[r2SCAN] Cs2Rb3AgO2Te [Pmm2]: ΔHf = -1.11 eV atom⁻¹
[PBEsol] Sc2PdAu3 [P4mm]: calculated E_gap = 0.00 eV
[r2SCAN] Be2Cd4SeTe5 [P3m1]: direction-averaged hole mass mh (harmonic mean) = 0.302 m0
[r2SCAN] rhombohedral MgSc2S4 [R3m]: ΔHf = -1.92 eV atom⁻¹
[rVV10] PbZnS2 [Pmn21]: bulk elastic modulus = 25 GPa
[MS-PBEl] tetragonal Ga2Ca3O6 [I4/mmm], at 3 GPa: calculated minimum direct band gap = 2.793 eV
[LDA] cubic GaAuZr [F-43m]: cell volume per atom = 19.6 Å^3/atom
[PBEsol] ScIn2N3 [P-3m1], -0.75% biaxial strain in the (0001) plane: lowest zone-center optical phonon frequency (negative if imaginary) = 109.0 cm-1